* amorphous In-Ga-Zn oxide (In:Ga:Zn = 1:2:1), O atom (bonded to 2 In, 1 Ga and 1 Zn; 3.27 Å from the defect) at interstitial H (charge -1; as H on metal; nearest metals Zn at 1.7 Å, Ga at 1.9 Å, Zn at 2.4 Å, Ga at 2.5 Å and In at 3.4 Å): HSE06 on r²SCAN geometries (remark: such values missed their lab check; a learned potential made the glass; usually not the lowest form at this charge; the sign means little, as η is near 1) ¹⁷O C_Q 2.98 MHz
* surface reaction CCHCHCHCO_ads → CHCHCHC_ads + CO_ads over Ir(100): harmonic transition-state theory on r²SCAN+rVV10//rev-vdW-DF2 (remark: the same calculation in rev-vdW-DF2 missed its lab check on barriers) log10 kf(200 °C) in s⁻¹ 11.4, log10 kf(300 °C) in s⁻¹ 11.7, log10 kf(400 °C) in s⁻¹ 11.9, log10 kb (s⁻¹ per site, unit coverages) at 300 °C 0.3
* monoclinic zirconia, Ge_Zr–Ge_Zr center, lowest-energy configuration for each charge state: hybrid DFT (HSE06) (remark: the supercell may bias an open shell's anisotropy; its two charges lie on unlike sites or axes; not checked against measurements) (+1/0) charge transition level above the VBM at -1.5% hydrostatic volume change 0.823 eV, (+1/0) charge transition level above the VBM at +1.5% hydrostatic volume change 0.815 eV, ε(+1/0) − E_VBM at -2% biaxial (001) strain 1.010 eV, ε(+1/0) − E_VBM at +2% biaxial (001) strain 0.660 eV, (+1/0) charge transition level above the VBM at -1% strain under uniaxial stress along [100] 0.806 eV, (+1/0) charge transition level above the VBM at +1% strain under uniaxial stress along [100] 0.786 eV
* amorphous In-Zn oxide (In:Zn = 1:2), O atom (neighbours Zn at 2.02 Å (which has 5 O), Zn at 2.06 Å (4 O), In at 2.38 Å (6 O), In at 2.41 Å (6 O), In at 2.42 Å (6 O)), defect-free, quenched sample 4: DFT (r2SCAN) (remark: not checked against measurements; a learned potential made the glass) initial-state ΔBE(O 1s) vs. the O mean in the defect-free film 0.15 eV